First-principles data

monoclinic Sr2Sb2O2S3 (space group C2/m), neutral O self-interstitial (O_{i}), 27-atom cell, from the pure elements
functional: HSE06
energy of formation: -1.1 eV

orthorhombic Sc3CoAg2 (space group Cmmm), neutral missing Ag atom (v_{Ag}) (next to 6 Ag and 8 Sc), 36-atom cell, from the pure elements
functional: HSE06
remark: doubtful: it includes the strain energy of another functional's geometry
energy of formation: 1.5 eV

CsKCd2P2 (space group P-3m1), neutral Cs vacancy, 24-atom cell, from the pure elements
functional: r2SCAN
remark: doubtful
energy of formation: 2.0 eV

La2Pt4SnSi3 (space group P-4m2), neutral Si vacancy (5-fold site), 30-atom cell, from the pure elements
functional: HSE06
remark: doubtful: it includes the strain energy of another functional's geometry
energy of formation: 2.7 eV

rhombohedral KNa2YCl6 (space group R3), neutral antisite Y on the Na sublattice (Y_{Na}) (site 2 of 2), 30-atom cell, from the pure elements
functional: PBEsol
energy of formation: 2.0 eV

monoclinic Pt5S2Se6Te2 (space group Cm), neutral missing Pt atom (v_{Pt}) (next to 4 Se and 2 Te), 30-atom cell, from the pure elements
functional: OFR2
remark: doubtful: it includes the strain energy of another functional's geometry
energy of formation: 2.7 eV

orthorhombic Au8Ag3In2 (space group Cmmm), neutral antisite Au on the Ag sublattice (Au_{Ag}) (12-fold site), 26-atom cell, from the pure elements
functional: r2SCAN+D4+SOC
remark: doubtful: it includes the strain energy of another functional's geometry
energy of formation: 0.1 eV

orthorhombic In2Ga2AsSb3 (space group Amm2), neutral missing Ga atom (v_{Ga}) (next to 2 As and 2 Sb), 32-atom cell, from the pure elements
functional: LDA
remark: doubtful: it includes the strain energy of another functional's geometry
energy of formation: 2.4 eV

tetragonal RhPtPd6 (space group P4/mmm), neutral missing Pd atom (v_{Pd}) (next to 8 Pd and 4 Pt), 32-atom cell, from the pure elements
functional: PBEsol
energy of formation: 1.5 eV

Mg3Y3PdCuAl (space group P3), neutral O interstitial, 27-atom cell, from the pure elements
functional: SevenNet-0 (machine-learned potential)
energy of formation: -4.1 eV

tetragonal Ta2Pd9Au (space group P4/mmm), neutral missing Ta atom (v_{Ta}), 24-atom cell, from the pure elements
functional: PET-MAD-S 1.6 (machine-learned potential)
energy of formation: 2.2 eV

orthorhombic Y3CuO (space group Cmcm), neutral missing Cu atom (v_{Cu}), 30-atom cell, from the pure elements
functional: r2SCAN
energy of formation: 1.2 eV